First-principles data

Ir(cyclo[CCH2CH2CHCHCH2CH2CH])(EtCp) adsorbed on Ir(111) | rev-vdW-DF2 | shortest bond from adsorbate Ir to surface Ir 2.55 Å | shortest bond from adsorbate C to surface Ir 2.03 Å | longest C-C bond length within the adsorbate 1.55 Å | longest Ir-C bond length within the adsorbate 2.22 Å
IrF3 on Al/Ir-terminated IrAl(110) | rev-vdW-DF2 | shortest bond from adsorbate Ir to surface Ir 2.56 Å | shortest bond from adsorbate Ir to surface Al 2.84 Å | shortest bond from adsorbate F to surface Al 1.82 Å | longest Ir-F bond length within the adsorbate 2.03 Å